Within DFT-r2SCAN, La2Pt4Zn3In [P-4m2] is found to have a mean Bader effective charge QB of La of 1.69 e, a mean Bader effective charge QB of Pt of -1.18 e, a mean Bader effective charge QB of Zn of 0.29 e and a mean Bader effective charge QB of In of 0.50 e.